Computed values

compound  symmetry  system  functional  remark  result
hexagonal Hf<sub>2</sub>Ge  P-62m  neutral Ge vacancy (site 2 of 2), cell size N<sub>atoms</sub> = 27  r2SCAN meta-GGA  -  density of states within about 0.4 eV of the Fermi level 0.552 states/eV per atom
hexagonal WPt<sub>2</sub>  P6/mmm  -  r2SCAN meta-GGA  -  density of states within about 0.4 eV of the Fermi level 0.673 states/eV per atom
tetragonal Hf<sub>2</sub>PdAg<sub>3</sub>  P4mm  neutral Ag vacancy (next to 4 Ag, 5 Hf and 1 Pd), cell size N<sub>atoms</sub> = 24  optB88-vdW  -  density of states within about 0.4 eV of the Fermi level 0.474 states/eV per atom
tetragonal BaCuAlSi<sub>2</sub>  I-4m2  As replacing Si, sublattice concentration 1/10  r2SCAN+SOC  -  density of states within about 0.4 eV of the Fermi level 0.298 states/eV per atom
hexagonal TaMo<sub>2</sub>CN<sub>2</sub>  P-6m2  neutral N vacancy, cell size N<sub>atoms</sub> = 24  HSE06 hybrid DFT  -  density of states within about 0.4 eV of the Fermi level 0.295 states/eV per atom
tetragonal ordered Sn<sub>0.1</sub>Ge<sub>0.9</sub>  I-4m2  -  DFT (PBEsol)  -  density of states within about 0.4 eV of the Fermi level 0.059 states/eV per atom
tetragonal MgMoRh<sub>2</sub>  P4/mmm  -  HSE06 hybrid DFT  -  density of states within about 0.4 eV of the Fermi level 0.519 states/eV per atom
tetragonal Au<sub>2</sub>In<sub>2</sub>BiSb  P-4m2  -  r2SCAN+rVV10  -  density of states within about 0.4 eV of the Fermi level 0.372 states/eV per atom
orthorhombic Mg<sub>5</sub>Rh<sub>2</sub>Pt  Pbam  -  LAK  -  density of states within about 0.4 eV of the Fermi level 0.369 states/eV per atom
majindeite (Mg<sub>2</sub>Mo<sub>3</sub>O<sub>8</sub>)  -  Ge replacing O (next to 2 Mg and 2 Mo), sublattice concentration 1/16  DFT (PBEsol)  doubtful: the cell's symmetry or starting geometry may have kept it from a lower structure  density of states within about 0.4 eV of the Fermi level 0.263 states/eV per atom
Nb3AgHg  Fmm2  -  BEEF-vdW  -  density of states within about 0.4 eV of the Fermi level 0.649 states/eV per atom; energy of mixing from Nb3Ag2 and Nb3Hg2 in the I4/mmm structure -15.59 meV/atom
hexagonal La<sub>3</sub>Y<sub>2</sub>Sn<sub>3</sub>  P6<sub>3</sub>/mcm  neutral Y-on-Sn antisite, cell size N<sub>atoms</sub> = 32  r2SCAN meta-GGA  -  density of states within about 0.4 eV of the Fermi level 0.924 states/eV per atom
rhombohedral LiYbS<sub>2</sub>  R-3m  -  r2SCAN+rVV10  -  density of states within about 0.4 eV of the Fermi level 2.650 states/eV per atom
trigonal ordered Hf<sub>1.5</sub>Zr<sub>0.5</sub>BiAs  P3m1  Si replacing As (next to 6 Hf), sublattice concentration 1/8  OFR2  -  density of states within about 0.4 eV of the Fermi level 0.370 states/eV per atom
trigonal ordered Hf<sub>0.5</sub>Zr<sub>0.5</sub>Se<sub>1.25</sub>Te<sub>0.75</sub>  P3m1  neutral Hf-on-Zr antisite (site 1 of 2), cell size N<sub>atoms</sub> = 36  r2SCAN+D3(BJ)  -  density of states within about 0.4 eV of the Fermi level 0.184 states/eV per atom
orthorhombic LaScNi<sub>10</sub>  Pmmm  neutral Ni vacancy (site 1 of 5), cell size N<sub>atoms</sub> = 24  HSE06 hybrid DFT  doubtful: the cells may be in different spin or electronic states, so their differences needn't come from the stated change  density of states within about 0.4 eV of the Fermi level 0.353 states/eV per atom; spin polarisation near the Fermi level -22.46 %; net spin moment of the cell 10.12 μB; largest spin moment on one atom 0.808 μB